DFT results

| formula | symmetry | case | theory | remark | result |
|---|---|---|---|---|---|
| amorphous InGaZnO4 (cooled at 3 K/ps) | - | O atom (bonded to 3 In and 1 Ga at 1.95 to 2.34 Å), defect-free, quenched sample 7 | HSE06 on r²SCAN geometries | such values missed their lab check; a learned potential made the glass | ¹⁷O C_Q -2.80 MHz |
| a-In–Ga–Zn–O with cation ratio In:Ga:Zn = 4:2:3 | - | Zn atom (bonded to 4 O; 3.79 Å from the defect) at interstitial H (charge -1; as H on metal; nearest metals Zn at 1.6 Å, In at 2.1 Å, In at 2.9 Å, In at 3.0 Å and In at 3.1 Å) | HSE06 on r²SCAN geometries | such values missed their lab check; a learned potential made the glass; usually not the lowest form at this charge | ⁶⁷Zn quadrupolar coupling constant C_Q -20.5 MHz |
| C_Si + H near the 4H-SiC/SiO₂ interface (polar faces) | - | 3.2 Å into the 4H-SiC from interface 1, the Si face, (0001), of 4H-SiC against SiO2 | TASK | one site in one model; shallow levels aren't counted; the passivant doesn't stay bonded at the defect | equilibrium charge state for EF = E_VBM of 4H-SiC 1 e; most stable charge state when EF lies at the CBM of 4H-SiC -1 e |
| Si(100)-(2×1) with one OH and one H coadsorbed on each dimer in a non-alternating arrangement along the row | - | C atom (in CO; bonded to O, and to 2 Si of the surface) of reacted CO (inserted into a surface Si-Si bond), coverage 0.85 per nm² | HSE06 ΔSCF on r²SCAN+rVV10 geometries | not checked against measurements; other products may be lower; less sure, as electrons probably drifted into a level that the hole pulls down | chemical shift ΔEb of the carbon 1s binding energy relative to carbon bonded to oxygen in CO vapour -6.44 eV |
| MeOH adsorbed on hydroxylated wurtzite ZnO(10-10), with 3.0 terminal OH, 3.0 bridging OH and 3.0 H2O per nm² | - | coverage 0.75 per nm², intact | RPBE-D3//r²SCAN+rVV10 | not checked against measurements | adsorption energy, negative when adsorption is favourable -0.59 eV |
| deprotonation of aqueous [MoO₂(C₂H₃O₂)(OH)(H₂O)₂] to give [MoO₃(C₂H₃O₂)]⁻, 2 H₂O and H⁺ | - | ligand, in any protonation state: acetate | LC-ωPBE-D3(BJ)/SMD//B3LYP-D4 with no outer waters and a literature proton hydration energy | the same calculation in ωB97M-V/SMD missed its lab check; the method's mean absolute error on like measurements is 4.1 log units | negative base-10 logarithm of the acid dissociation constant at 25 °C -0.6 |
| Pt(MeCp)Me3 adsorbed on bare θ-TaN(0001), ending in Ta | - | coverage 1.12 per nm², reacted: split into PtC6H7 (on Ta) and 3 × CH3 (on Ta), 3 Pt-C bonds opened | r²SCAN+rVV10 | this method missed its lab check; the surface is metastable, as it has a lower form; other products may be lower | E_ads for reactive adsorption from the gas phase (negative if exothermic) -8.77 eV |
| 4H-silicon carbide | #186 | Hᵢ-Hᵢ pair, 4H polytype, charge -1, spin 1/2, about C1 symmetry, nucleus: Si with 4 C at 1.89 to 1.90 Å and 1 H at 1.90 Å, 1.9 Å from the atom with the most spin | DD-PBE0 on HSE06 geometries | this charge is never the stable one; the isotropic part lacks core polarization | isotropic hyperfine constant a(²⁹Si) -46.0 MHz; axial component b of the ²⁹Si hyperfine tensor (A∥ = a + 2b) 0.85 MHz |
| ordered Hf₀.₅Zr₀.₅O₂ | #7 | point defect Alᵢ, an ordered alloy, in the lowest form on its migration path | DFT-PBEsol | a rival form or path lies close; not checked against measurements | relaxation volume (charge state +3, electron reservoir at the VBM) 15.3 Å³; trace of the relaxation volume tensor for q = +3, EF at the CBM 22.0 Å³ |
| clean Rh(111) | - | N atom (in C6H18N3Sn; bonded to 2 C and Sn, and to Rh of the surface; one of 2 alike) of reacted Sn(NMe2)4 (split into C6H18N3Sn (on Rh) and C2H6N (on Rh)), coverage 1.01 per nm² | r²SCAN on r²SCAN+rVV10 geometries | other products may be lower | ground-state partial charge on N from Bader analysis -1.17 e; final-state Bader charge of N, including the core-hole charge -1.16 e; gain in QTAIM electron population of the adsorbate due to the core hole (exaggerates the charge transfer) 0.73; peak-to-peak variation of the initial-state nitrogen 1s shift among like atoms 0.23 eV |
| Na single atom on pristine InSe monolayer, free-standing | - | where it lands, in a periodic sheet of 64 atoms | HSE06+rVV10 on r²SCAN+rVV10 geometries | the spin state depends on the k-mesh | HOMO energy relative to the vacuum level on the atom's side -3.68 eV; ε_LUMO relative to E_vac on the atom's side -3.54 eV |
| wurtzite Al0.67Sc0.33N with Hf on 4.17% of the cation sites and C on 4.17% of the anion sites | - | stress-free, one quasi-random Al30Sc16Hf2C2N46 cell | r²SCAN+rVV10 | - | longitudinal wave velocity along the c axis at constant electric displacement 8.20 km s⁻¹ |